Formula  Case  Method  Remark  Result
amorphous InGaZnO4 with 6.9 OH per nm²  etch step *In + *OH + HF(g) + HF(g) → *In-F + HF(g) + H2O(g) (HF turning OH into H2O, with a second HF as the proton's relay, with its F going to In), 1.16 nm² cell  ωB97M-V//r2SCAN+rVV10  not checked against measurements; one patch of a glass that a learned potential made; the surface is metastable, as it has a lower form  co-adsorption energy of both molecules before reaction (negative if bound) -1.41 eV; reaction energy (from the separated reactants to the separated products) -0.44 eV; reaction energy (from the separated reactants to the adsorbed products, before desorption) -1.69 eV; desorption energy of both gaseous products 1.25 eV
Mo(110), with half a layer of O in threefold hollows (2×1)  surface Mo atom (bonded to 2 O and 10 Mo, and to C of the adsorbate; 1.1 Å below the adsorbate-free surface's top heavy atom) beside intact adsorbed RuCpEt(CO)2, coverage 0.89 per nm²  RPBE ΔSCF on r2SCAN+rVV10 geometries  its lab check passed, but had no case like this  core-level Mo 3d5/2 binding energy (from the Fermi level, calibrated to one measured line) 228.25 eV; core-level Mo 3d5/2 binding-energy shift (relative to the substrate's own line) 0.35 eV
second intermediate in the aqueous cleavage of the Si-N bond of Si(OSi(OH)3)(OH)2-NHSiH3 (a cluster model of nitride with silica on it) by water  3 further explicit waters, in pure water, associative path; at this point: adduct  ωB97M-V/SMD//B3LYP-D4  -  Si-N Wiberg bond order (bond to the leaving group) 0.39; intrinsic atomic orbital charge on the central Si 1.86 e; intrinsic atomic orbital charge on the leaving N -0.93 e
gaseous HfH2F  name: fluorodihydridohafnium  binary-encounter-Bethe (BEB) theory on Hartree-Fock orbitals with an ωB97M-V threshold  not checked against measurements; Hartree-Fock's electronic state may differ from DFT's; a structure keeps a stray imaginary mode  peak total electron-impact ionization cross section 6.35 Å²; electron energy at the peak of the ionization cross section 71 eV
V_O near the a-SiO₂/a-InGaZnO₄ interface, model 2  1.8 Å into the amorphous SiO2 from interface 1, total charge 0, reaction: Si-Si + NH3 → Si-NH2 + H-Si  r2SCAN+rVV10  one path at one site in one model; may include a change elsewhere in the stack; more than one step, with one saddle converged; not checked against measurements  energy of the transition state relative to the neutral site alone and NH3 in the gas 0.09 eV
Pt(111) (clean) vs. a-SiO₂ (4.1 OH nm⁻²)  initial uptake of tricarbonyl(trimethylenemethane)ruthenium after the inhibitor acetylacetone (enol) (100 Pa; a full layer wherever it stays), gas-phase precursor at a pressure of 10 Pa  transition-state theory on optB88-vdW//r2SCAN+rVV10 (no better than guessing on published processes)  r2SCAN+rVV10 missed its lab check on sticking probabilities; first steps on ideal surfaces, not a film's selectivity; one patch of a glass that a learned potential made; the reference surface relaxed to a lower form; the slab has a lower form; this approach missed its lab check on selectivity; uptake on Pt(111) may be too high  log10 of the uptake rate on Pt(111) over that on SiO2 (150 °C) -13.3
bare TiN(100)  inhibitor layer of butyltrihydroxysilane (bound by Si(nBu)(OH)3 → SiC4H11O3* + ½ H2), 1.78 nm² cell  RPBE//r2SCAN+rVV10  r2SCAN+rVV10 missed its lab check on layers' densities and losses; its electronic state is in doubt  reaction energy per added molecule (from 3.9 to 4.5 per nm²) -1.43 eV; reaction energy per added molecule (from 4.5 to 5 per nm²) 0.94 eV; reaction energy per added molecule (from 5 to 5.6 per nm²) 0.91 eV
gas-phase dissociative electron attachment e⁻ + WOCl4(NHMe2) → WCl4(NHMe2)⁻ + O  -  ωB97M-V//ωB97X-D3(BJ)  not checked against measurements  thermochemical threshold energy at 0 K 3.34 eV
amorphous Si₃N₄, surface groups: 4.3 NH₂/nm² + 4.3 NH/nm²  reaction N-H* + RuCpEt(CO)2 → N-RuEt(CO)2* + CpH (RuCpEt(CO)2 = dicarbonyl(cyclopentadienyl)(ethyl)ruthenium) at a full inhibitor layer of acetylacetone (enol) (bound by Hacac + NH2* → C5H7O2* + NH3; 3.4 per nm²), 1.16 nm² slab cell, gas phase at 10 Pa  transition-state theory on optB88-vdW//r2SCAN+rVV10  not checked against measurements; from a constrained structure, not a true saddle; its edge-sharing tetrahedra may be unusually reactive; one patch of a glass that a learned potential made; the slab has a lower form; with estimated vibrations  log10 of the rate constant of the reaction from the adsorbed state in s⁻¹ (250 °C) -40.5
gas-phase reaction LaCl3(py) → LaCl3 + pyridine  py: pyridine  a collision-limit estimate on ωB97M-V//PBE0-D3(BJ)  not checked against measurements  log10 of an upper bound on the high-pressure rate constant in s⁻¹ (200 °C) 3.6; log10 of an upper bound on the high-pressure rate constant in s⁻¹ (300 °C) 6.2; log10 of an upper bound on the high-pressure rate constant in s⁻¹ (400 °C) 8.0
Zr(NEtMe)4 adsorbed on bare cubic TaN(100), distorted  coverage 0.65 × 10¹⁴ cm⁻², molecular state  vdW-DF2  the thin slab distorts; the surface is metastable, as it has a lower form  shortest bond from adsorbate Zr to surface N 2.13 Å
the gas-phase dissociative ionization e⁻ + Zr(NH2)4 → Zr(NH2)3⁺ + NH2 + 2 e⁻  -  PBE0-D3(BJ)//ωB97X-D3(BJ)  not checked against measurements  thermochemical threshold energy at 0 K 9.82 eV